compound & symmetry & case & functional & remark & result \\
\hline
wurtzite zinc(II) oxide & - & V_O center, net charge +2 e & DFT (r2SCAN) & - & average partial charge from Bader analysis of 3 zinc atoms 2.4 Å away from the defect center 1.20 e; q_Bader(Zn) for one atom 2.5 Å from the defect center 1.22 e; average partial charge from Bader analysis of 8 oxygen atoms 3.2 Å away from the defect center -1.26 e; q_Bader(Zn) for one atom 3.2 Å from the defect center 1.29 e; average partial charge from Bader analysis of 3 oxygen atoms 3.3 Å away from the defect center -1.25 e \\
non-crystalline InGaZnO4 carrying 6.9 OH per nm² of surface & - & surface Zn atom (bonded to 4 O; 1.9 Å below the adsorbate-free surface's top heavy atom) beside reacted TaCl5 (split into Cl4Ta (on In and O) and Cl (on Ga)), adsorption density 0.86 nm⁻² & r²SCAN on r²SCAN+rVV10 geometries & one small patch, and a learned potential made the glass; the surface is metastable, as it has a lower form; other products may be lower & ground-state QTAIM charge of Zn 1.33 e; Bader atomic charge q(Zn) in the core-hole final state, hole charge counted 1.93 e \\
sapphire (aluminum oxide) & - & H_i-Zn_Al, charge 0, atom: Zn with 6 O at 1.85 to 2.40 Å, part of the defect & DFT (r2SCAN) & - & Zn Bader charge q (ground state) 1.33 e \\
GaN & P63mc & Zn on Ga's site at the I1 stacking fault on (0001), charge -1 & DFT (r2SCAN) & - & net atomic charge of Zn from Bader analysis, site nearest the fault plane 1.12 e; nearest-neighbor distance of Zn on the site nearest the fault plane 2.018 Å; Bader charge of Zn far from the fault 1.12 e; distance between Zn and its closest neighboring atom, far from the fault 2.019 Å \\
clean Cu(111) & - & Zn atom (in ClZn; bonded to Cl, and to 3 Cu of the surface) of reacted ZnCl2 (split into ClZn (on Cu) and Cl (on Cu)), adsorption density 1.14 nm⁻² & r²SCAN on r²SCAN+rVV10 geometries & other products may be lower & ground-state QTAIM charge of Zn 0.59 e; Bader atomic charge q(Zn) in the core-hole final state, hole charge counted 0.84 e; adsorbate's uptake of Bader electrons in response to core ionisation (overstates the charge transfer) 0.77 \\